formula & space group & case & theory & remark & result \\
\hline
elementary step HCOOH* ⟶ HCOO* + H* on a Ru(0001) surface precovered with hexafluoroacetylacetonate at 1.3 nm⁻² & - & 1.59 nm² cell, hfac: hexafluoroacetylacetonate & harmonic transition-state theory on rev-vdW-DF2 & this method missed its lab check on clean surfaces' barriers; an adsorbed state may be short-lived & log10 of the rate constant of the forward reaction in s⁻¹ at 200 °C 9.4; log10 of the rate constant of the forward reaction in s⁻¹ at 300 °C 10.1; log10 of the rate constant of the forward reaction in s⁻¹ at 400 °C 10.6 \\
amorphous In-Ga-Zn oxide (In:Ga:Zn = 1:3:6) & - & O atom (bonded to 1 In and 3 Zn; 3.58 Å from the defect) at an O vacancy holding one H (charge +1; as H on metal; the missing O was bonded to 1 Ga and 3 Zn; nearest metals Ga at 1.7 Å, Zn at 2.0 Å, Zn at 2.1 Å, Zn at 2.6 Å and Zn at 3.4 Å) & HSE06 on r2SCAN geometries & such values missed their lab check; a learned potential made the glass & ¹⁷O quadrupolar coupling constant C_Q -2.84 MHz \\
initially bare amorphous InGaZnO4, then modified (added HBr: 0.9 per nm²) & - & recoil ejection of Br from the surface, kick along the outward normal to the Br atom, which has 2 Br-Zn bonds to the surface and is outermost, 1.16 nm² cell at 0 K, one trajectory after a recoil of 4.507 eV & r2SCAN molecular dynamics & the fragment may still share charge with the slab where its flight was stopped; a learned potential made the glass & Br rise (t = 16.3 fs) 0.52 Å; Br rise (t = 34.3 fs) 1.04 Å; Br rise (t = 53.8 fs) 1.52 Å; Br rise (t = 77.8 fs) 2.01 Å; Br rise (t = 107.8 fs) 2.52 Å \\
Be atom occupying an Ta site in amorphous Ta4N & - & average over sites & PBEsol on r2SCAN geometries & not checked against measurements; a learned potential made the glass; some hops differ from the host atom's; sites were chosen for an easy hop of the host's atom & impurity–vacancy binding energy with a neighboring V_Ta (positive values mean attraction) -0.21 eV; ΔQ relative to Ta self-diffusion (ΔEm − Eb, vacancy mechanism, Eb > 0 for attraction) 0.13 eV \\
ferroelectric Pca2_1 Hf0.5Zr0.5O2(001) film sandwiched between Mo(110) electrodes under short-circuit conditions & - & 8-cation-plane film, ordered cation arrangement, bcc Mo electrodes strained in-plane to match the film, sharp interfaces, single domain, P referenced to the cubic fluorite phase and pointing up, H interstitial between cation planes 3 and 4 counted from the bottom, 1 per 79 Å², charge-neutral supercell & LDA on r2SCAN+rVV10 geometries & not checked against measurements & uncorrected formation energy of the extra H referenced to H2 at 0 K 0.84 eV \\
Li_i in amorphous HfAl2O5 & - & q = +1, average of the lowest-energy sites of the cells & r2SCAN & this method missed its lab check; a learned potential made the glass & shortest interatomic distance from Li 1.86 Å \\
SF6 adsorbate on the clean (110) face of rutile-structured SnO2 & - & molecular adsorbate, areal density 0.78 nm⁻² & r2SCAN+rVV10 & - & minimum nonbonded F(ads)···Sn(surf) distance 2.67 Å; largest Δd(S-F) on adsorption 0.039 Å \\
decomposition of surface-bound SiF3CH3 to surface-bound SiF2CH3 and F on Si-terminated ZrSi2(021) (c < a < b) & - & - & harmonic transition-state theory on rev-vdW-DF2 & this method missed its lab check on barriers; DFT didn't follow the whole path & log10 of the rate constant of the forward reaction in s⁻¹ at 200 °C 7.2; log10 of the rate constant of the forward reaction in s⁻¹ at 300 °C 8.0; log10 of the rate constant of the forward reaction in s⁻¹ at 400 °C 8.5; log10 of the reverse rate coefficient in s⁻¹ per surface site at 300 °C, for unit coverages of the reacting species 2.8; common logarithm of the reaction probability per molecule striking the surface from the gas at 300 °C -5.3 \\
gas-phase abstraction Sc(acac)3 + CH3 → Sc(CH3C(O)CHC(CH2)O)(acac)2 + CH4 & - & acac: acetylacetonate & transition-state theory with Eckart tunneling on PW6B95-D3(BJ)//ωB97X-D3(BJ) & not checked against measurements & log10 k_HPL at 100 °C (k in cm³/molecule/s) -16.5; log10 k_HPL at 200 °C (k in cm³/molecule/s) -16.0; log10 k_HPL at 300 °C (k in cm³/molecule/s) -15.5; log10 k_HPL at 400 °C (k in cm³/molecule/s) -15.1 \\
alpha-gallium(III) nitride & - & interstitial tungsten, charge +2, spin 1, about Cs symmetry, nucleus: W with 4 N at 1.96 to 2.54 Å and 1 Ga at 2.38 Å, part of the defect and with the most spin & DD-PBE0 on HSE06 geometries & transition-metal guests' couplings missed their lab check; the orbital term is left out, and may be large; the isotropic part lacks core polarization & b(¹⁸³W) (hyperfine tensor with A∥ = a + 2b) 14.3 MHz \\
zinc-blende gallium(III) arsenide & F-43m & defect pair of a gallium antisite on the arsenic site and a substitutional nitrogen impurity at the arsenic site, charge 0, spin 1, about Cs symmetry, nucleus: Ga with 4 Ga at 2.44 to 2.59 Å, part of the defect and with the most spin & r2SCAN on HSE06 geometries & the ground state is unsure & spin density integrated over the atom's Voronoi cell 0.490 electrons \\
non-crystalline In–Ga–Zn oxide with [In]:[Ga]:[Zn] = 2:1:2 & - & Zn atom (bonded to 5 O; to 4 O without the defect; 2.65 Å from the defect) at interstitial H (charge -1; as a hydroxyl; nearest metals Zn at 2.6 Å, Zn at 2.7 Å, In at 2.7 Å, Ga at 3.0 Å and Zn at 3.2 Å) & LAK on r2SCAN geometries & such values missed their lab check; a learned potential made the glass; it may ionize in a larger cell; metals trap two of the electrons, and in HSE06 such forms are almost never as stable as charge +1; includes a lasting rearrangement of the glass & C_Q (e²qQ/h) of ⁶⁷Zn -20.2 MHz \\
otherwise clean Si0.5Ge0.5(001)-2×1, strained to the lattice of Si (−2.0%) & - & reaction CH2* → CH* + H* (decomposition of an adsorbed fragment; the group's H moves to a surface Ge atom that is bonded to its site) bridging neighbouring atoms of two dimers in one row (Si and Si), 2.36 nm² cell & r2SCAN+rVV10 & this method missed its lab check on barriers; a state with two lone dangling bonds may have a lower, spin-polarized form; may include a dimer's change of tilt; one random arrangement of the alloy; other bonds change too; the path was followed in a higher electronic state & reverse activation barrier Ea(rev) 1.34 eV \\
one Nb atom on a free-standing 1H-MoTe2 sheet with an O impurity on one Te site of the upper surface & - & adsorbed from above & r2SCAN+rVV10 & - & net atomic charge of Nb from Bader analysis 1.07 e; m_Hirshfeld(Nb) 1.70 Bohr magnetons; N↑ − N↓ 3 Bohr magnetons; minimum Nb–O distance 2.00 Å; minimum Nb–Mo distance 2.64 Å; minimum Nb–Te distance 2.69 Å \\
aqueous cleavage of the Si-O bond of Si(OH)3-OAl(OH)3⁻ (a cluster model of a silicate of Al) by HF with H3O⁺ & - & 3 additional explicit water molecules, 1 M preassociated etchant, associative pathway & B3LYP-D4/C-PCM & this method missed its lab check; the metal has fewer neighbors than in many solids, so may react far more easily than its film; the metal may hold too few waters; forms with a further bridge, which can be much lower, were left out & Gibbs free energy rise ΔG (25 °C, between the two barrier-defining points of ωB97M-V) 52.9 kJ mol⁻¹ \\
BN (boron nitride) & F-43m & vacancy on the nitrogen sublattice, M_tot = 0 μ_B at q = +1, M_tot = 1 μ_B at q = 0 & HISS & this method missed its lab check & donor level (0/+) above Ev 5.24 eV; donor level (0/+) below Ec 1.41 eV \\